Simulation summary

We ran r²SCAN on a neutral vacant oxygen site in Pd$_3$NiCaO$_8$ in R-3m and found that its change in total supercell magnetisation on introducing a vacancy is 0.00 Bohr magnetons. When a neutral vacant magnesium site in ZnMg$_3$Te$_4$ in P-43m is calculated with r²SCAN+rVV10, the change in total supercell magnetisation on introducing a vacancy is 0.00 Bohr magnetons. When a neutral Co vacancy in FeCo4Ga in C2/m is calculated with r²SCAN, the change in total supercell magnetisation on introducing a vacancy is -1.78 Bohr magnetons. When a neutral vacant oxygen site in VBi$_3$O$_7$ in P-1 is calculated with r²SCAN, the change in total supercell magnetisation on introducing a vacancy is 0.00 Bohr magnetons. We ran r²SCAN on a neutral Ag vacancy in Ag2HgGeTe2S2 in C2 and found that its change in total supercell magnetisation on introducing a vacancy is 0.00 Bohr magnetons. When a neutral Ca vacancy in Ca2Au6Sb in P-3m1 is calculated with r²SCAN, the change in total supercell magnetisation on introducing a vacancy is 0.00 Bohr magnetons. We ran r²SCAN+rVV10 on a neutral Te vacancy in CdBe4Te5 in I-4m2 and found that its change in total supercell magnetisation on introducing a vacancy is 0.00 Bohr magnetons. When a neutral vacant oxygen site in TaAcO$_4$ in Cmc2$_1$ is calculated with r²SCAN, the change in total supercell magnetisation on introducing a vacancy is 0.00 Bohr magnetons. When a neutral vacant nickel site in Mn$_3$Ni$_2$O$_8$ in R-3m is calculated with r²SCAN+U, the change in total supercell magnetisation on introducing a vacancy is 0.00 Bohr magnetons. We ran r²SCAN+rVV10 on a neutral vacant strontium site in CuPdSr$_2$ in P2$_1$/m and found that its change in total supercell magnetisation on introducing a vacancy is 0.00 Bohr magnetons. We ran r²SCAN on a neutral vacant nitrogen site in Mn$_4$Li$_2$N$_3$ in P2$_1$/c and found that its change in total supercell magnetisation on introducing a vacancy is 0.66 Bohr magnetons. We ran r²SCAN+rVV10 on a neutral vacant tellurium site in AlInAg$_2$Te$_4$ in I-4 and found that its change in total supercell magnetisation on introducing a vacancy is 0.00 Bohr magnetons. When a neutral vacant oxygen site in monoclinic IrBaO$_3$ in C2/m is calculated with r²SCAN, the change in total supercell magnetisation on introducing a vacancy is 0.15 Bohr magnetons. We ran r²SCAN on a neutral vacant oxygen site in IrMgO$_4$ in P2$_1$/c and found that its change in total supercell magnetisation on introducing a vacancy is 0.93 Bohr magnetons. When a neutral O vacancy in Ba2PdO3 in Immm is calculated with r²SCAN, the change in total supercell magnetisation on introducing a vacancy is 0.00 Bohr magnetons. When a neutral vacant niobium site in IrNbSi in Pnma is calculated with r²SCAN, the change in total supercell magnetisation on introducing a vacancy is 0.00 Bohr magnetons.